Simulation summary

GaAl3P4 (gallium aluminum phosphide) in P-43m, #215, W at the Al position (WAl), atomically ordered alloy / r²SCAN / Bader charge on W for defect charge state q = +2: 1.25 e / Bader charge on W for defect charge state q = +1: 1.17 e / Bader charge on W for defect charge state q = 0: 1.03 e